DFT results

compound & symmetry & method & result \\
\hline
YHf3Ru4 & R-3m & DFT (r2SCAN) & D(EF) with spin-orbit interaction 0.24 per eV per atom; E_coh (SOC) 6.55 eV/atom \\
BaScIn & No. 129 & DFT (r2SCAN) & modulus of rigidity 18.6 GPa; elastic modulus (E) 46.7 GPa; Poisson's ratio σ 0.26; theoretical density 4.69 g/cm³; bulk modulus 32.1 GPa; universal anisotropy factor AU 0.70 \\